Task: estimate the DFT (PBEsol) result for rhombohedral GaAlAs₂ (R-3m).
Answer: mass density 5.528 g/cc, average distance from each atom to its closest neighbor 2.633 Å, unit cell dimension a 3.734 Å, lattice parameter c 18.40 Å and average As-site bond length (6 nearest neighbors) 2.646 Å

Q: What does DFT (r2SCAN) give for cubic CuIr₃ (Pm-3m)?
A: The mass density is 19.25 g/cc, the average distance from each atom to its closest neighbor is 2.693 Å, the unit cell dimension a is 3.808 Å, the average distance from Ir to its 12 nearest neighbors is 2.693 Å and the average distance from Cu to its 12 nearest neighbors is 2.693 Å.

Task: estimate the DFT (PBEsol) result for NaP3 (R-3m).
Answer: mass density 1.582 g/cc, average distance from each atom to its closest neighbor 2.236 Å, unit cell dimension a 5.016 Å, lattice parameter c 16.75 Å and d_avg (P site to first-shell neighbours) 1.978 Å

Task: estimate the DFT (PBEsol) result for cubic NbMo (Pm-3m).
Answer: mass density 9.642 g/cc, average distance from each atom to its closest neighbor 2.764 Å, unit cell dimension a 3.192 Å and average Mo-site bond length (12 nearest neighbors) 2.907 Å

Q: What does DFT (PBEsol) give for cubic Cs₃KH₄ (Pm-3m)?
A: The mass density is 3.156 g/cc, the average distance from each atom to its closest neighbor is 3.074 Å, the unit cell dimension a is 6.149 Å, the average distance from K to its 6 nearest neighbors is 3.074 Å and the average distance from Cs to its 6 nearest neighbors is 3.074 Å.

Task: estimate the DFT (PBEsol) result for rhombohedral Li₅Zr₂ (R-3m).
Answer: mass density 2.685 g/cc, average distance from each atom to its closest neighbor 2.707 Å, unit cell dimension a 4.790 Å, lattice parameter c 20.28 Å and average Zr-site bond length (14 nearest neighbors) 3.096 Å

Q: What does DFT (PBEsol) give for CSi7 (P3m1)?
A: The mass density is 2.480 g/cc, the average distance from each atom to its closest neighbor is 2.179 Å, the unit cell dimension a is 3.634 Å, the lattice parameter c is 12.21 Å and the average C-site bond length (4 nearest neighbors) is 2.103 Å.

Task: estimate the DFT (PBEsol) result for tetragonal RhS₂ (P4₂/mnm).
Answer: mass density 5.390 g/cc, average distance from each atom to its closest neighbor 2.306 Å, unit cell dimension a 5.293 Å, lattice parameter c 3.673 Å and average S-site bond length (3 nearest neighbors) 2.323 Å

Q: What does DFT (PBEsol) give for zincblende GaAs (F-43m) (+4.5% (001) biaxial strain)?
A: The mass density is 5.063 g/cc, the average distance from each atom to its closest neighbor is 2.492 Å, the minimum distance from As to its nearest neighbors is 2.492 Å and the distance from arsenic to the furthest atom in its first coordination sphere is 2.492 Å.
When unstrained GaAs (cubic, F-43m) is measured, the density is 5307 kg/m³ (single crystal).

Task: estimate the DFT (PBEsol) result for CsCl-type LuAu (-1.5% (001) biaxial strain).
Answer: mass density 14.88 g/cc, average distance from each atom to its closest neighbor 2.999 Å, minimum distance from Au to its nearest neighbors 2.999 Å, distance from gold to the furthest atom in its first coordination sphere 2.999 Å and lattice strain Δd/d_0 of the (001) planes 1.622 %

Q: What does DFT (PBEsol) give for rocksalt BaSe (+1% (001) biaxial strain)?
A: The mass density is 5.008 g/cc, the average distance from each atom to its closest neighbor is 3.269 Å, the minimum distance from Se to its nearest neighbors is 3.269 Å, the distance from selenium to the furthest atom in its first coordination sphere is 3.312 Å and the lattice strain Δd/d_0 of the (001) planes is -0.291 %.
When unstrained BaSe (B1, Fm-3m) is measured, the density is 5.02 g/cm³.

Q: What does DFT (PBEsol) give for antifluorite Li₂Se (+1% (001) biaxial strain)?
A: The mass density is 2.890 g/cc, the average distance from each atom to its closest neighbor is 2.588 Å, the minimum distance from Se to its nearest neighbors is 2.588 Å, the distance from selenium to the furthest atom in its first coordination sphere is 2.588 Å and the lattice strain Δd/d_0 of the (001) planes is -0.532 %.
In the lab, unstrained Li2Se (fluorite, Fm-3m) shows a density of 2.83 g/cm³ (X-ray).

Task: estimate the DFT (PBEsol) result for cubic Al₄AsN₃ (P-43m).
Answer: mass density 3.583 g/cc, average distance from each atom to its closest neighbor 2.010 Å, unit cell dimension a 4.706 Å, average distance from As to its 4 nearest neighbors 2.261 Å and average distance from N to its 4 nearest neighbors 1.975 Å

Q: What does DFT (PBEsol) give for tetragonal Ti₂RuMo (P4/mmm)?
A: The mass density is 8.266 g/cc, the average distance from each atom to its closest neighbor is 2.662 Å, the unit cell dimension a is 3.071 Å, the lattice parameter c is 6.237 Å and the average Mo-site bond length (8 nearest neighbors) is 2.696 Å.

Q: What does DFT (PBEsol) give for rocksalt NbC (Fm-3m) (uniaxial strain ε = +1.2% along [110])?
A: The mass density is 7.859 g/cc, the average distance from each atom to its closest neighbor is 2.222 Å, the minimum distance from C to its nearest neighbors is 2.222 Å, the distance from carbon to the furthest atom in its first coordination sphere is 2.233 Å and the average lateral strain is -0.281 %.
Experimentally, unstrained NbC (Fm-3m) has a density of 7.7 g/cm³.

Task: estimate the DFT (PBEsol) result for tetragonal Ba₂HfO₄ (I4/mmm).
Answer: mass density 7.532 g/cc, average distance from each atom to its closest neighbor 2.229 Å, unit cell dimension a 4.136 Å, lattice parameter c 13.33 Å and average Hf-site bond length (6 nearest neighbors) 2.076 Å

Task: estimate the DFT (PBEsol) result for trigonal MgZnTe₂ (P3m1).
Answer: mass density 4.673 g/cc, average distance from each atom to its closest neighbor 2.672 Å, unit cell dimension a 4.401 Å, lattice parameter c 7.305 Å and average Te-site bond length (4 nearest neighbors) 2.711 Å

Q: What does DFT (PBEsol) give for trigonal WMoCV (P3m1)?
A: The mass density is 11.14 g/cc, the average distance from each atom to its closest neighbor is 2.316 Å, the unit cell dimension a is 2.804 Å, the lattice parameter c is 7.501 Å and the average V-site bond length (6 nearest neighbors) is 2.804 Å.

Q: What does DFT (PBEsol) give for TaTi2C3 (P-3m1)?
A: The mass density is 8.426 g/cc, the average distance from each atom to its closest neighbor is 2.168 Å, the unit cell dimension a is 3.080 Å, the lattice parameter c is 7.503 Å and the average Ta-site bond length (6 nearest neighbors) is 2.192 Å.

Task: estimate the DFT (r2SCAN) result for hexagonal Sn₂CuIn (P-6m2).
Answer: mass density 7.317 g/cc, average distance from each atom to its closest neighbor 2.881 Å, unit cell dimension a 3.348 Å, lattice parameter c 9.722 Å and average Sn-site bond length (12 nearest neighbors) 3.235 Å

Task: estimate the DFT (PBEsol) result for chalcopyrite AgAlS₂.
Answer: mass density 3.995 g/cc, average distance from each atom to its closest neighbor 2.324 Å, unit cell dimension a 5.627 Å, lattice parameter c 10.45 Å and average Al-site bond length (4 nearest neighbors) 2.262 Å
In the lab, it shows a density of 3.94 g/cm³ (chalcopyrite) and a = 5.707, c = 10.28 Å (chalcopyrite, 298 K).

Q: What does PBE+D3(BJ) give for trigonal MgLi₂O₂ (P-3m1)?
A: The mass density is 2.812 g/cc, the average distance from each atom to its closest neighbor is 1.946 Å, the unit cell dimension a is 3.067 Å, the lattice parameter c is 5.089 Å and the d_avg (Li site to first-shell neighbours) is 1.897 Å.

Task: estimate the DFT (PBEsol) result for MgZn3S4 (I-42m).
Answer: mass density 3.614 g/cc, average distance from each atom to its closest neighbor 2.337 Å, unit cell dimension a 5.433 Å, lattice parameter c 10.85 Å and average S-site bond length (4 nearest neighbors) 2.353 Å

Task: estimate the DFT (PBEsol) result for magnesite (MgCO₃) (R-3c).
Answer: mass density 3.016 g/cc, average distance from each atom to its closest neighbor 1.454 Å, unit cell dimension a 4.648 Å, lattice parameter c 14.88 Å and average Mg-site bond length (6 nearest neighbors) 2.098 Å
Experiment gives it a density of 2.958 g/cm³ (magnesite) and a = 4.633, c = 15.016 Å (magnesite, synthetic).